DFT results

Formula; Case; Method; Remark; Result
β-Si3N4(0001) with 6.0 F and 6.0 NH per nm²; "C atom (in C4H12HfO4; bonded to 3 H and O; C-O 1.39 Å; one of 3 alike) of reacted Hf(OMe)4 (turned into C4H12FHfO4 (with F from the slab, on Si)), coverage 0.67 per nm²"; PBEsol ΔSCF on r2SCAN+rVV10 geometries; "its lab check passed, but had no case like this; other products may be lower"; EB(C 1s) (adsorbate-free surface E_vac = 0, calibrated to one experimental line) 291.30 eV
dehydrated amorphous SiO₂ with strained, exposed Si sites and 1.4 free OH/nm²; "C atom (in C3H9HfO3; bonded to 3 H and O; C-O 1.40 Å; one of 2 alike) of reacted Hf(OMe)4 (split into C3H9HfO3 (on O and Si) and CH3O (on Si)), adsorption density 0.69 nm⁻²"; r2SCAN ΔSCF on r2SCAN+rVV10 geometries; "its lab check passed, but had no case like this; one small patch, and a learned potential made the glass; the surface is metastable, as it has a lower form; other products may be lower"; EB(C 1s) (adsorbate-free surface E_vac = 0, calibrated to one experimental line) 291.67 eV
0.5 ML O(3-fold hollow)/Mo(110)-(2×1); "C atom (in CO; bonded to O, and to 2 Mo of the surface) of reacted tricarbonyl(1,3-cyclohexadiene)ruthenium (split into C8H8O2Ru (on Mo and O) and CO (on Mo)), adsorption density 0.89 nm⁻²"; r2SCAN ΔSCF on r2SCAN+rVV10 geometries; "its lab check passed, but had no case like this; other products may be lower"; C 1s BE (vs. EF, one-point calibration to experiment) 285.27 eV
unpassivated silicon (100) in the p(2×2) tilted-dimer structure; "C atom (in C9H24HfN3; bonded to 3 H and N; one of 3 alike) of the adsorbed product of the step Hf(NEtMe)4 → Hf(NEtMe)3* + NEtMe*, adsorption density 0.85 nm⁻²"; PBEsol ΔSCF on r2SCAN+rVV10 geometries; "its lab check passed, but had no case like this; the product may have lower forms"; EB(C 1s) (adsorbate-free surface E_vac = 0, calibrated to one experimental line) 290.84 eV